DFT results

With HSE06 ΔSCF on r2SCAN+rVV10 geometries, we obtain for a C atom (bonded to 3 H and C; one of 4 alike) of intact adsorbed SiH2(NEt2)2 on pristine p(2×2)-reconstructed Si(100) with buckled dimers (coverage = 0.42/nm2) (remark: its lab check passed, but had no case like this; partly dissociated, with a bond stretched by over 18%; at best metastable, as a reacted form is lower) a core-level C 1s binding energy (from the vacuum level of the adsorbate-free surface, calibrated to one measured line) of 290.07 eV.

With r2SCAN ΔSCF on r2SCAN+rVV10 geometries, we obtain for a C atom (bonded to 3 H and C; one of 4 alike) of intact adsorbed SiH2(NEt2)2 on bare, distorted (100) surface of cubic TaN (coverage = 0.65/nm2) (remark: its lab check passed, but had no case like this; the thin slab distorts; the surface is metastable, as it has a lower form; the slab is probably too thin, so it may be 0.4 eV off; the hole is probably overscreened in this small cell) a core-level C 1s binding energy (from the Fermi level, calibrated to one measured line) of 286.45 eV.

With RPBE ΔSCF on r2SCAN+rVV10 geometries, we obtain for a C atom (bonded to 2 H, O and C; one of 3 alike) of intact adsorbed (3-aminopropyl)triethoxysilane on Ru(0001) with one fcc-bound H atom per top-layer Ru atom (coverage = 0.63/nm2) (remark: its lab check passed, but had no case like this; at best metastable, as a reacted form is lower) a core-level C 1s binding energy (from the Fermi level, calibrated to one measured line) of 286.35 eV.

With HSE06 ΔSCF on r2SCAN+rVV10 geometries, we obtain for a surface C atom (bonded to 3 C, and to Zn of the adsorbate; level with the adsorbate-free surface's top heavy atom) beside the adsorbed product of the step C-H* + ZnEt2 → C-ZnEt* + C2H6 on diamond(111) with a full monolayer of H, one on each top C (coverage = 1.14/nm2) (remark: its lab check passed, but had no case like this; the product may have lower forms) a core-level C 1s binding energy (from the vacuum level of the adsorbate-free surface, calibrated to one measured line) of 287.35 eV and a core-level C 1s binding-energy shift (relative to the substrate's own line) of -0.87 eV.